DFT results

Calculations on CaCoSi2O6 in C2/c with GW (G0W0@r2SCAN) yield a calculated least direct gap of 4.42 eV, a calculated band gap with spin-orbit coupling of 4.40 eV, a quasiparticle weight at valence top of 0.71 and a quasiparticle weight at conduction bottom of 0.69.
Calculations on Na2PSeS2 in C2/m with r2SCAN yield a calculated least direct gap of 3.16 eV.
Calculations on InTe2O5F in C2221, orthorhombic with HSE06 yield a calculated least direct gap of 4.81 eV, a calculated band gap with spin-orbit coupling of 4.57 eV and a calculated least direct gap with spin-orbit coupling of 4.72 eV.
Calculations on thallium(I) hexachloroosmate(IV) in I4/mmm, tetragonal with r2SCAN+rVV10 yield a calculated least direct gap of 0.47 eV and a calculated band gap with spin-orbit coupling of 0.00 eV.